Computed values

We ran DD-RSH-CAM on Zn on Al's site in wurtzite AlN (space group P63mc) and found that its distance between Zn and its nearest neighbor N in the +1 charge state is 1.91 Å, its distance of the Zn atom from the lattice site, charge +1 is 0.14 Å, its distance between Zn and its nearest neighbor N in the 0 charge state is 1.97 Å, its distance of the Zn atom from the lattice site, charge 0 is 0.18 Å, its distance between Zn and its nearest neighbor N in the -1 charge state is 2.03 Å and its distance of the Zn atom from the lattice site, charge -1 is 0.02 Å.

When a Zn_{i} center in ordered Ga0.125Al0.875N (space group #8) (chemically ordered alloy) is calculated with DD-RSH-CAM, the distance between Zn and its nearest neighbor N in the +2 charge state is 1.90 Å, the distance between Zn and its nearest neighbor N in the 0 charge state is 1.96 Å and the distance between Zn and its nearest neighbor N in the -2 charge state is 1.91 Å.

We ran DFT-HSE06 on a Zn_{In} center in ordered In0.125Al0.875N (space group #8) (chemically ordered alloy) and found that its distance between Zn and its nearest neighbor N in the +1 charge state is 1.91 Å, its distance of the Zn atom from the lattice site, charge +1 is 0.11 Å, its distance between Zn and its nearest neighbor N in the 0 charge state is 1.96 Å, its distance of the Zn atom from the lattice site, charge 0 is 0.09 Å, its distance between Zn and its nearest neighbor N in the -1 charge state is 2.00 Å and its distance of the Zn atom from the lattice site, charge -1 is 0.01 Å.

We ran DFT-r2SCAN on a Zn_{i} center in Al7BN8 (space group #8) (chemically ordered alloy) and found that its distance between Zn and its nearest neighbor N in the +2 charge state is 1.90 Å and its distance between Zn and its nearest neighbor B in the 0 charge state is 1.88 Å.